Formula	Space group	Method	Average bond length from O to its 4 closest atoms [angstrom]	Average bond length from S to its 4 closest atoms [angstrom]
La4C4S3O	Cm	DFT (r2SCAN)	2.535	2.860
Ti4S5O	C2	DFT (PBEsol)	2.090	2.422
Ti4S3O3	C2	DFT (PBEsol)	2.062	2.410
Ba2La4S5O3	Cm	DFT (r2SCAN)	2.516	2.941